formula	system	method	remark	¹⁷O a_iso [MHz]	¹⁷O hyperfine principal value (smallest in magnitude) [MHz]	principal ¹⁷O HFCC (middle in magnitude) [MHz]	largest-magnitude principal value of the ¹⁷O hyperfine tensor [MHz]
In-Ga-Zn oxide (amorphous, 4:1:1 metal atomic ratio)	O atom (neighbours Ga at 1.91 Å (which has 5 O), Ga at 2.05 Å (4 O), In at 2.10 Å (5 O), In at 2.24 Å (6 O); 2.73 Å from the defect) at an O vacancy holding one H (charge 0; as H on metal; the missing O was bonded to 3 In and 1 Zn; nearest metals In at 1.9 Å, Ga at 1.9 Å, In at 2.5 Å, In at 3.0 Å and Zn at 3.0 Å)	HSE06 on r2SCAN geometries	not checked against measurements; a learned potential made the glass; the structure isn't a minimum in HSE06; it may ionize in a larger cell; this form is never the stable one in HSE06	-29.8	-22.7	-22.8	-44.0
amorphous Ga-Zn oxide (Ga:Zn = 1:1)	O atom (neighbours Ga at 1.87 Å (which has 4 O), Ga at 1.89 Å (3 O), Zn at 2.01 Å (5 O); 3.03 Å from the defect) at an O vacancy holding one H (charge 0; as H on metal; the missing O was bonded to 1 Ga and 3 Zn; nearest metals Zn at 1.7 Å, Zn at 2.0 Å, Ga at 2.2 Å, Zn at 2.7 Å and Ga at 3.3 Å)	DFT-r2SCAN	not checked against measurements; a learned potential made the glass; this form is never the stable one in HSE06	-102	-79.0	-79.0	-148
In-Ga-Zn oxide (amorphous, 5:1:6 metal atomic ratio)	O atom (neighbours Zn at 1.98 Å (which has 5 O), In at 2.19 Å (4 O), In at 2.23 Å (6 O), In at 2.29 Å (5 O); 3.08 Å from the defect) at an O vacancy (charge +1; the missing O was bonded to 2 In and 2 Zn; nearest metals Zn at 2.0 Å, In at 2.0 Å, In at 2.1 Å, Zn at 2.2 Å and Zn at 3.1 Å)	LAK on r2SCAN geometries	not checked against measurements; a learned potential made the glass; it may ionize in a larger cell; this form is never the stable one in HSE06	-62.3	-50.2	-50.4	-86.3
InGaZnO₄ in a low-density amorphous state at 4.75 g/cm³	O atom (neighbours Ga at 1.91 Å (which has 3 O), Zn at 2.09 Å (3 O), In at 2.17 Å (5 O), In at 2.44 Å (6 O); 2.62 Å from the defect) at an O vacancy holding one H (charge 0; as H on metal; the missing O was bonded to 2 Ga and 1 Zn; nearest metals Zn at 1.7 Å, Ga at 1.7 Å, Ga at 2.7 Å, Ga at 3.6 Å and In at 3.8 Å)	LAK on r2SCAN geometries	not checked against measurements; a learned potential made the glass; it may ionize in a larger cell; this form is never the stable one in HSE06	-88.0	-76.0	-77.0	-110
In-Ga-Zn oxide (amorphous, 1:3:6 metal atomic ratio)	O atom (neighbours Ga at 1.86 Å (which has 3 O), Zn at 2.02 Å (4 O), Zn at 2.10 Å (4 O), Zn at 2.16 Å (5 O); 3.2 Å from the defect) at an O vacancy (charge +1; the missing O was bonded to 1 Ga and 2 Zn; nearest metals Zn at 1.6 Å, Ga at 1.8 Å, Zn at 2.4 Å, Zn at 2.6 Å and Ga at 2.8 Å)	HSE06 on r2SCAN geometries	not checked against measurements; a learned potential made the glass; this form is never the stable one in HSE06	-28.0	-16.2	-16.6	-51.0
Ga₂O₃ (amorphous)	O atom (neighbours Ga at 1.85 Å (which has 3 O), Ga at 1.87 Å (5 O), Ga at 1.95 Å (5 O); 3.43 Å from the defect) at an O vacancy holding one H (charge 0; as H on metal; the missing O was bonded to 3 Ga; nearest metals Ga at 1.8 Å, Ga at 2.2 Å, Ga at 2.2 Å, Ga at 3.0 Å and Ga at 3.2 Å)	DFT-r2SCAN	not checked against measurements; a learned potential made the glass; this form is never the stable one in HSE06	-48.2	-40.6	-40.9	-62.9
amorphous In-Zn oxide (In:Zn = 1:3)	O atom (neighbours In at 2.15 Å (which has 5 O), In at 2.21 Å (5 O), In at 2.23 Å (6 O), In at 2.24 Å (6 O); 3.13 Å from the defect) at an O vacancy (charge +1; the missing O was bonded to 2 In and 2 Zn; nearest metals Zn at 1.8 Å, In at 2.1 Å, Zn at 2.2 Å, In at 2.9 Å and Zn at 3.0 Å)	LAK on r2SCAN geometries	not checked against measurements; a learned potential made the glass; it may ionize in a larger cell; this form is never the stable one in HSE06	-58.3	-48.3	-48.6	-78.1
In-Zn-O in the amorphous phase (In:Zn at. ratio 2:1)	O atom (neighbours In at 2.10 Å (which has 6 O), In at 2.10 Å (6 O), Zn at 2.14 Å (5 O), In at 2.18 Å (4 O); 2.84 Å from the defect) at an O vacancy holding one H (charge 0; as H on metal; the missing O was bonded to 2 In and 1 Zn; nearest metals In at 2.0 Å, In at 2.0 Å, Zn at 3.0 Å, Zn at 3.3 Å and In at 3.7 Å)	LAK on r2SCAN geometries	not checked against measurements; a learned potential made the glass; it may ionize in a larger cell; this form is never the stable one in HSE06	-77.0	-64.0	-64.0	-103